pristine amorphous HfO2, reaction [C4H9S]* + Ru(tmm)(CO)3 → [C4H9S]Ru(tmm)(CO)2* + CO (Ru(tmm)(CO)3 = tricarbonyl(trimethylenemethane)ruthenium) at a full inhibitor layer of butanethiol (bound by BuSH → C4H9S* + H*; 0.8 per nm²), surface cell area 1.19 nm², p = 10 Pa by transition-state theory on optB88-vdW//r²SCAN+rVV10 (remark: not checked against measurements; one patch of a glass that a learned potential made; with estimated vibrations) => decadic logarithm of the rate constant for release of the gaseous product from the surface in s⁻¹ at 250 °C 12.9
a-SiO2 (4.1 OH/nm²), reaction O-H* + Ru(EtCp)2 → O-Ru(EtCp)* + EtCpH (Ru(EtCp)2 = bis(ethylcyclopentadienyl)ruthenium) at a full inhibitor layer of trimethoxy(propyl)silane (bound by Si(nPr)(OMe)3 + H* → SiC5H13O2* + CH4O; 2.8 per nm²), less one molecule per cell,, surface cell area 1.45 nm², p = 10 Pa by transition-state theory on HSE06-D3(BJ)//r²SCAN+rVV10 (remark: not checked against measurements; one patch of a glass that a learned potential made; the slab has a lower form; with estimated vibrations) => decadic logarithm of the rate constant for release of the gaseous product from the surface in s⁻¹ at 250 °C 10.5